First-principles data

formula & space group & case & functional & remark & result & expt. \\
\hline
tetragonal FeCu2GeSe4 & #121 & - & PBEsol & - & density of states N(E) averaged over approximately E_F ± 0.4 eV 0.400 states/eV per atom; largest atomic spin magnetic moment 2.908 μB & - \\
orthorhombic SiC & #25 & ε_biax = -1.2% in the (010) plane & MEAM (force field) & - & energy relative to the unstrained structure 4.456 meV/atom; mean in-plane stress σ_∥ (positive = tensile) -5.783 GPa & - \\
rutile TiO2 & - & ε_biax = -0.75% in the (001) plane & r2SCAN & doubtful & CBM effective mass 0.88 m_0 & unstrained TiO2 (anatase, I41/amd): electron mass = 1 m_e (single crystal) \\
WO3 & Pm-3m & - & LDA & - & G_H 133.3 GPa; Young's modulus E in the Hill approximation 341.2 GPa; E − E(P6/mmm) -4.56 meV/atom; ν_VRH 0.280; longitudinal sound speed in the polycrystalline material 7.858 km/s & - \\
MgI2 & - & ultrathin sheet & PBE & - & hole eff. mass (directional harmonic avg.) 0.637 m_0 & - \\
monoclinic VWNb2O8 & #12 & - & PBE & not the ground state & a-axis lattice constant 9.715 Å; b lattice parameter 5.856 Å; c lattice constant 4.841 Å; calculated density 6.615 g/cc; ⟨d_NN⟩ 1.991 Å; lattice parameter β (conventional cell) 90.41 deg & - \\
TiTa6 & R-3 & +0.75% biaxial strain in the (0001) plane & EAM (force field) & - & average volume per atom 18.1 Å³ per atom & - \\
hexagonal Al6Co9Y2Ho & #191 & - & PBE & - & ΔE_f -0.43 eV per atom & - \\
tetragonal AlLiSi & #129 & - & r2SCAN & - & ΔE_f -0.17 eV per atom & - \\
rhombohedral Sn2CGe & #160 & +1% axial strain in the [1-100] direction & MACE-MPA-0 (machine-learned potential) & - & average volume per atom 22.3 Å³ per atom & - \\
FeCl2 & - & ultrathin sheet, in the FeBr2 lattice & WC & - & total magnetic moment per atom 1.33 μ_B/atom & - \\
In2AlP3 & P3m1 & - & SevenNet-l3i5+D3(BJ) (machine-learned potential) & - & incompressibility 63 GPa & - \\
LaSiGeTaO8 & I-4m2 & -1.5% biaxial strain in the (100) plane & PBEsol & - & hole eff. mass (directional harmonic avg.) 0.902 m_0; mean in-plane stress σ_∥ (positive = tensile) -7.310 GPa & - \\
orthorhombic GaIn2Sb2P & #44 & - & MACE-MPA-0 (machine-learned potential) & - & ΔE_f -0.14 eV per atom & - \\
tetragonal Ge3C & #115 & - & LDA & - & ΔE_f 0.50 eV per atom & - \\
TiN & - & in the HfN lattice & LDA & - & density of states N(E) averaged over approximately E_F ± 0.2 eV 0.567 states/eV per atom; Fermi velocity averaged over the Fermi surface 5.605 10⁵ m/s & - \\
hexagonal Nb5N6 & #193 & under biaxial strain of +2% in the (11-20) plane, other dimensions fixed & PBEsol & - & density of states N(E) averaged over approximately E_F ± 0.4 eV 0.299 states/eV per atom; energy relative to the unstrained structure 17.75 meV/atom; mean in-plane stress σ_∥ (positive = tensile) 12.83 GPa & - \\
Nb4C3Si MAX phase & - & -2% axial strain in the [0001] direction & r2SCAN & - & uniaxial stress σ (positive in tension) -5.605 GPa & - \\
orthorhombic MnS2 & #58 & ε_biax = +4.5% in the (001) plane & SevenNet-l3i5 (machine-learned potential) & - & energy relative to the unstrained structure 27.68 meV/atom; mean in-plane stress σ_∥ (positive = tensile) 6.831 GPa & - \\
hexagonal FeCo & #187 & - & PBE & not the ground state & density of states N(E) averaged over approximately E_F ± 0.2 eV 1.505 states/eV per atom; spin polarisation near the Fermi level -68.17 %; largest atomic spin magnetic moment 2.431 μB & FeCo (ordered CsCl type, Pm-3m): ordered moment = 3.05 μB (for Fe, approximate) \\
hexagonal TiS2 & #194 & - & r²SCAN+rVV10 & doubtful: so small a gap may close between the k-points & theoretical band gap 0.08 eV & TiS2 (P-3m1): band gap = 0.2 eV (approximate, degenerate semiconductor) \\
rhombohedral CdZnGeSiO6 & #146 & - & r2SCAN & - & CBM effective mass 0.28 m_0 & - \\
tetragonal ZnEu2Se3 & #139 & - & rev-vdW-DF2 & - & theoretical band gap 0.00 eV & - \\
CdSnGe2O7 & C2 & -1.6% biaxial strain in the (001) plane & r2SCAN & - & longest Sn–X distance (X = first-shell neighbor) 2.091 Å; out-of-plane strain ε_⊥ for the (001) orientation 1.682 % & - \\
trigonal GaInSb2 & #156 & - & PBEsol & - & G_H 23.47 GPa; Young's modulus E in the Hill approximation 60.16 GPa; single-crystal elastic constant C11 78.45 GPa; single-crystal elastic constant C12 32.10 GPa; single-crystal elastic constant C13 23.85 GPa; single-crystal elastic constant C33 97.28 GPa & - \\
cubic Nb3Sb & #223 & - & r2SCAN & doubtful & density of states N(E) averaged over approximately E_F ± 0.2 eV 0.414 states/eV per atom & - \\
trigonal Nb3ZrC2N2 & #164 & P-3m1-type order, 12% pairs of dissimilar atoms & LAK & doubtful: it includes the strain energy of another functional's geometry & energy relative to the P3m1 ordering 23.18 meV/atom & - \\
cubic VInSr2O6 & #225 & - & PBEsol & - & a-axis lattice constant 7.952 Å; calculated density 5.772 g/cc; ⟨d_NN⟩ 2.083 Å & - \\
tetragonal TiSnPb2O6 & #99 & - & PBE & without LO-TO splitting & ω_max(Γ) 723 cm^-1 & - \\
rhombohedral Cu5Ni2 & #166 & - & MEAM (force field) & - & G_H 61.71 GPa; Young's modulus E in the Hill approximation 163.4 GPa; single-crystal elastic constant C11 262.1 GPa; single-crystal elastic constant C12 112.3 GPa; single-crystal elastic constant C13 89.99 GPa; single-crystal elastic constant C33 281.3 GPa & - \\
orthorhombic MoReO6 & #25 & -3% axial strain in the [010] direction & MACE-MPA-0 (machine-learned potential) & - & average volume per atom 14.0 Å³ per atom & - \\
hexagonal MoTiGe2 & #187 & ε_biax = +0.8% in the (0001) plane & LDA & - & density of states N(E) averaged over approximately E_F ± 0.2 eV 0.595 states/eV per atom; Fermi velocity averaged over the Fermi surface 3.615 10⁵ m/s; energy relative to the unstrained structure 1.120 meV/atom; mean in-plane stress σ_∥ (positive = tensile) 1.332 GPa & - \\